Calculations on interstitial O near the interface of amorphous Al2O3 on amorphous In3GaZn2O8 (2.6 Å into the amorphous In3GaZn2O8 from interface 2, bonded to 1 O + 1 Zn at charge +1, bonded to 1 Ga + 1 In + 1 Zn at charge -2) with r2SCAN (remark: one site in one model; the glass itself may hold the carrier; not converged with the cell's size; the same calculation in HSE06 missed its lab check) yield a (+1/0) charge transition level above the VBM of amorphous In3GaZn2O8 of 0.02 eV.
Calculations on interstitial O atom in the vicinity of the a-HfO2/a-In3GaZn2O8 interface (a-In3GaZn2O8, 0.3 Å from interface 2, neighbours 1 Hf + 1 In + 1 O at q = 0, 2 Hf + 1 In at q = -2) with r2SCAN (remark: one site in one model; a metastable level in HSE06; the glass itself may hold the carrier; not converged with the cell's size; its depth differs with its charge; the same calculation in HSE06 missed its lab check) yield a (-1/-2) charge transition level above the VBM of amorphous In3GaZn2O8 of 0.64 eV.